tetragonal CsPt₄P₃ (1 0 2) surface (P4/mmm) by r²SCAN+rVV10 → surface formation energy 0.63 J m-2
full-Heusler Fe₂TiSi (3 1 1) surface, no spin by r2SCAN meta-GGA → surface formation energy 3.68 J m-2
KIr2P2 (I4/mmm), (001) surface, another cut by r²SCAN+rVV10 → surface formation energy 0.71 J m-2
BaPt5 (P6/mmm), (30-31) surface by r2SCAN meta-GGA → surface formation energy 1.47 J m-2
trigonal BaCd₂P₂ (202̄1) surface (P3̄m1) by r²SCAN+rVV10 → surface formation energy 0.72 J m-2
orthorhombic Tl₂MgS₂ (1 1 0) surface (Ibam) by r²SCAN+rVV10 (remark: perhaps lowered by a distortion) → surface formation energy 0.33 J m-2
trigonal HgSnCl₆ (213̄0) surface (P312) by r²SCAN+rVV10 → surface formation energy 0.27 J m-2
tetragonal RbRh₂As₂ (0 0 1) surface (I4/mmm) by DFT (PBE) → surface formation energy 0.27 J m-2
orthorhombic LaRhSi₂ (0 0 1) surface (Cmcm) by r²SCAN+rVV10 → surface formation energy 1.51 J m-2
FeB-type ThSi (1 1 0) surface by DFT (PBE) → surface formation energy 1.27 J m-2
B33 HfNi (0 1 0) surface (Cmcm), no spin by r2SCAN meta-GGA → surface formation energy 1.81 J m-2
NaScPd2 (Fm-3m), (331) surface by DFT (PBE) → surface formation energy 0.80 J m-2
hexagonal Pd₉P (0001) surface (P6̄2m) by r2SCAN meta-GGA → surface formation energy 1.40 J m-2
CsCl-type LaIn (Pm-3m), (111) surface by r2SCAN meta-GGA → surface formation energy 0.91 J m-2
KYNi4As4 (P4/mmm), (001) surface, no spin by r2SCAN meta-GGA → surface formation energy 0.38 J m-2
hexagonal BaCuSi (101̄3) surface (P6₃/mmc) by DFT (PBE) → surface formation energy 0.71 J m-2
hexagonal Pt₂HfAl (0001) surface (P6₃/mmc) by r²SCAN+rVV10 → surface formation energy 2.43 J m-2
rhombohedral Rb₂Pt₃Tl₅ (0001) surface (R3̄m) by r2SCAN meta-GGA → surface formation energy 0.09 J m-2
aragonite-type LaBO₃ (2 1 1) surface by r²SCAN+rVV10 → surface formation energy 1.06 J m-2
Pt2Mo-type MoNi₂ (0 1 1) surface (Immm), no spin by r2SCAN meta-GGA → surface formation energy 3.03 J m-2
CsCu4S3 (P4/mmm), (001) surface by DFT (PBE) → surface formation energy 0.23 J m-2
trigonal Ni₂GaSn₂ (0001) surface (P3̄m1), no spin by r2SCAN meta-GGA → surface formation energy 0.11 J m-2
MAB phase Mo₂AlB₂ (0 4 1) surface by r²SCAN+rVV10 → surface formation energy 2.79 J m-2
monoclinic W₂O₂Se₅ (1 1 1) surface (C2/c) by r²SCAN+rVV10 (remark: perhaps lowered by a distortion) → surface formation energy 0.45 J m-2